Within r2SCAN+U, Rb3BaNi2F9 [P-3m1] is found to have an E_f of -2.94 eV/atom. F1 Na5 O16 Pr4 Si4 [I-4, #82] was studied in DFT-r2SCAN, where its effective mass of conduction electrons within the a–b plane equals 0.52 m0 and its effective electron mass in the c direction equals 0.57 m0. the vanadium manganese germanide VMnGe [Pnma, #62] was studied in DFT-r2SCAN, where its magnetisation μ0M equals 0.55 T and its spin polarization P at the Fermi energy equals -67 %. Within r2SCAN+rVV10, intermetallic RbMg2TlBi2 [P4mm, #99] is found to have a me* (DOS) of 1.8 m0, a Nc at 300 K of 6e+19 per cm³, an energy distance from the lowest conduction band to the next of 1.29 eV, an effective mass of a hole (m*h) of 0.39 m0, a hole DOS mass mdh of 1.1 m0 and an effective DOS Nv (T = 300 K) of 3.1e+19 per cm³. Br2 F8 K1 [C2/m, #12] was studied in r2SCAN+rVV10, where its electron effective mass in a direction tilted 2 degrees from the c axis equals 2.0 m0, its CB effective mass me* at 2° from the a* direction equals 36 m0 and its b-axis electron effective mass equals 38 m0. Ac2PH2Cl [P-3m1] was studied in DFT-HSE06, where its theoretical energy gap equals 2.23 eV. Within r2SCAN+rVV10, La4AsTeSe2 [P2/m] is found to have an average Bader volume of La of 23.7 Å³, an average Bader volume of As of 35.6 Å³, an average Bader volume of Te of 40.6 Å³ and an average Bader volume of Se of 33.8 Å³. Within DFT-r2SCAN, BaPt4Ge12 [Im-3] is found to have a Ba 5d partial density of states at the Fermi level per eV per Ba atom of 0.33, a Pt 5d partial density of states at the Fermi level per eV per Pt atom of 0.17, a Ge 4s partial density of states at the Fermi level per eV per Ge atom of 0.037 and a Ge 4p partial density of states at the Fermi level per eV per Ge atom of 0.57. the indium chromium fluoride InCrF4 [C2/c, #15] was studied in r2SCAN+U, where its mh* along c equals 0.42 m0, its mh* (∥ b) equals 1.4 m0 and its effective hole mass mh along the reciprocal axis a* equals 30 m0. Within DFT-r2SCAN, the calcium tantalum niobium nitride Ca3Ta3NbN8 [R-3m, #166] is found to have an electric field gradient (EFG) Vzz at calcium nuclei of -3.21 ×10²¹ V/m², a Ca quadrupolar asymmetry parameter ηQ of 0.16, a magnitude of CQ(Ca) of 3.16 MHz, a highest-frequency Ca NQR line of 0.676 MHz, an electric field gradient (EFG) Vzz at tantalum nuclei of 6.21 ×10²¹ V/m² and a Ta quadrupolar asymmetry parameter ηQ of 0.01. GdAlO3 perovskite was studied in DFT-r2SCAN, where its me* (DOS) equals 45 m0, its Nc at 300 K equals 7.5e+21 per cm³, its energy difference from the first conduction band to the next with the same spin equals 0.00 eV, its effective mass of a hole (m*h) equals 3.0 m0, its hole DOS mass mdh equals 7.0 m0 and its effective DOS Nv (T = 300 K) equals 4.7e+20 per cm³. Within DFT-r2SCAN, the calcium manganese sulfide CaMn4S8 [R-3m, #166] is found to have a number of electrons in occupied 3d states per Mn atom of 5.2, a mean energy of the filled manganese 3d states measured from the Fermi level of -3.87 eV, a number of electrons in occupied 3p states per S atom of 4.8 and a mean energy of the filled sulfur 3p states measured from the Fermi level of -3.62 eV.